compound & system & method & remark & thermodynamic threshold energy at 0 K [eV] \\
\hline
gas-phase ion-pair formation e⁻ + SeH(NEt2) → Se(NEt2)⁺ + H⁻ + e⁻ & - & ωB97M-V//ωB97X-D3(BJ) & not checked against measurements & 9.45 \\
gas-phase dissociative electron attachment e⁻ + S(OiPr)2 → S(OiPr) + OiPr⁻ & - & r2SCAN-D4//ωB97X-D3(BJ) & not checked against measurements & 0.89 \\
gas-phase dissociative ionization e⁻ + MgCp(NEt2) → Mg(NEt2) + Cp⁺ + 2 e⁻ & - & PBE0-D3(BJ)//ωB97X-D3(BJ) & not checked against measurements & 11.75 \\
gas-phase dissociative ionization e⁻ + IrCp(vtms)(CO) → IrCp(vtms) + CO⁺ + 2 e⁻ & vtms: vinyltrimethylsilane & r2SCAN-D4//ωB97X-D3(BJ) & not checked against measurements & 16.37 \\
gas-phase dissociative electron attachment e⁻ + Nb(NtBu)Cl → Nb(NtBu)⁻ + Cl & - & CCSD(T)//ωB97X-D3(BJ) & not checked against measurements; some of this molecule's thresholds have a large triples correction; spin-contaminated & 3.69 \\
gas-phase dissociative electron attachment e⁻ + ZnMe(SiMe3) → Zn(SiMe3) + CH3⁻ & - & CCSD(T)//ωB97X-D3(BJ) & not checked against measurements & 2.99 \\
the gas-phase dissociative ionization e⁻ + Mg(NEtMe)2 → Mg(NEtMe) + NEtMe⁺ (rearranged) + 2 e⁻ & - & B2GP-PLYP-D3(BJ)//ωB97X-D3(BJ) & not checked against measurements & 8.14 \\
gas-phase dissociative electron attachment e⁻ + Hf(OMe)4(NMe3) → Hf(OMe)4⁻ + NMe3 & - & B2GP-PLYP-D3(BJ)//ωB97X-D3(BJ) & not checked against measurements & 1.67 \\